compound & symmetry & case & functional & remark & result \\
\hline
1,3-dimethylimidazol-2-ylidene adsorbed on TiN(111), with a full layer of O in the places of the next N & - & molecularly adsorbed at 1.08 per nm² & vdW-DF2 & an idealized termination; a bond of the surface opens & d$_{min}$(C_ads-Ti_surf) 2.19 Å \\
thermal ALD, film: MoSi$_{2}$, starting surface: tetragonal MoSi$_{2}$(112), Si-terminated, pulse sequence: MoBr$_{4}$, SiH$_{2}$I$_{2}$ & - & doses: 10 Pa for 2 s then 100 Pa for 10 s, with 5 s purges & a mean-field microkinetic model on optB88-vdW//rev-vdW-DF2 (worse than guessing on published processes) & this model missed its lab check; growth from the precursor alone may be false; some by-products' volatility is assumed; self-limited growth, off the film's composition & net GPC (Mo, 400 °C) 0.27 atoms/nm²; net GPC (Si, 400 °C) 0.094 atoms/nm² \\
amorphous SiO$_{2}$ with 4.1 OH/nm² & - & MoF6 adsorbed on a full inhibitor layer of butylphosphonic acid (bound by BuPO3H2 + OH* → PC4H10O3* + H2O; 3.4 per nm²), 1.45 nm² supercell & r2SCAN+rVV10 & not checked against measurements; one patch of a glass that a learned potential made; the slab has a lower form & adsorption energy of the intact molecule, negative when bound -0.98 eV \\
Al-decorated Σ13 [001](510) symmetrical tilt boundary in fcc copper & - & GB solute coverage = 1.02 atoms nm⁻² & r²SCAN & this method missed its lab check & impurity segregation energy at its preferred segregation site, relative to its preferred site in bulk copper (negative if bound) -0.18 eV \\
tantalum carbide & Fm$\bar{3}$m & 1/2[1$\bar{1}$0](111) slip & PBEsol on r2SCAN geometries & not checked against measurements & γ$_{us}$ (normal and lateral relaxation) 1705 mJ/m² \\
AlCl3 adsorbate on chlorinated P2_1/c HfO2(-111), 2.3 terminal and 6.9 bridging Cl nm⁻² & - & non-dissociative adsorption, θ = 0.76 nm⁻² & ωB97M-V//r2SCAN+rVV10 & not checked against measurements; counts from the monomer, though the vapour can be largely dimers & adsorption energy E$_{ads}$ (negative = exothermic) -1.05 eV \\
w-Ga$_{0.75}$Sc$_{0.25}$N:Gd with Gd at 2.08% of cation sites & - & 0 GPa, one Ga$_{35}$Sc$_{12}$GdN$_{48}$ quasirandom supercell, spatially uniform +P to −P switching through P6_3/mmc & HSE06 on r2SCAN+rVV10 geometries & 4f levels left out & calculated energy gap (at the transition state) 2.69 eV \\
polar Pca2₁ phase of ZrO$_{2}$ with 6.25 cat.% Gd and compensating vacancies on 1.56% of O sites & - & (111) film, -2% epitaxial strain, one Zr$_{30}$Gd$_{2}$O$_{63}$ SQS supercell & HSE06 on r2SCAN+rVV10 geometries & not checked against measurements; the polar phase is strongly distorted; 4f levels left out & calculated energy gap (counting any defect levels) 5.34 eV \\
dissociative electron attachment to gas-phase HfF$_{2}$(NH$_{3}$) yielding HfF(NH$_{3}$)⁻ + F & - & - & CCSD(T)//ωB97X-D3(BJ) & not checked against measurements; the spin-orbit correction may lower a closed shell slightly too much; a ground state's spin is unsure & thermodynamic threshold energy at 0 K 6.60 eV \\
scission of SiCl$_{2}$* into SiCl* and Cl* on the (011) face of IrSi terminated by Si (axes b < a < c) & - & - & optB88-vdW//rev-vdW-DF2 & the same calculation in rev-vdW-DF2 missed its lab check & energy barrier for the surface reaction from the adsorbed initial state 0.38 eV; transition-state energy relative to the gas-phase reactant -2.59 eV \\
Y2Zn17 & R-3m & - & r²SCAN & - & lattice parameter a (hexagonal setting) 8.857 Å; lattice parameter c (hexagonal setting) 12.954 Å \\
aqueous reaction Si(OH)$_{3}$-NHSiH$_{3}$ + HF$_{2}$⁻ (Si–N scission, SiN_x cluster model) & - & 3 additional explicit water molecules, 1 M etchant, associative pathway, not the lowest path found & DLPNO-CCSD(T)/CBS//B3LYP-D4 plus ωB97M-V/SMD solvation & this method missed its lab check; ωB97M-V's Si-N barriers are far below those from measured etch rates & free energy of activation ΔG$_{act}$ (25 °C, max. rise from reactants or any prior minimum) 71.7 kJ/mol \\
benzene adsorbed on a free monolayer of MoS2 & - & molecularly adsorbed at 0.72 per nm² & rev-vdW-DF2//r2SCAN+rVV10 & not checked against measurements & adsorption energy E$_{ads}$ (negative = exothermic) -0.48 eV \\
CH$_{3}$C(CH$_{2}$)CH$_{2}$ + O → CH$_{3}$C(CH)CH$_{2}$ + OH reaction with all species adsorbed on W(110) & - & - & rev-vdW-DF2 & - & carbon-hydrogen distance in the activated complex (bond being broken) 1.57 Å; H–O distance in the transition state, forming bond 1.22 Å; modulus of the imaginary harmonic frequency of the transition structure on a rigid slab 1399 cm^-1; Q$_{ads}$^TS (Bader, net) -1.91 e; ZPE correction to the forward barrier -0.13 eV \\
amorphous InGaZnO4 (cooled at 270 K/ps) & - & O atom (bonded to 1 In and 3 Zn at 1.93 to 2.34 Å), defect-free, quenched sample 6 & r2SCAN with semicore states & such values missed their lab check; a learned potential made the glass & C_Q(¹⁷O) 2.67 MHz \\
SiCl$_{4}$ adsorbed on silicon (100)-(2×1) terminated with one F per dimer atom & - & molecularly adsorbed at 0.85 per nm² & ωB97M-V//r2SCAN+rVV10 & not checked against measurements & adsorption energy E$_{ads}$ (negative = exothermic) -0.37 eV \\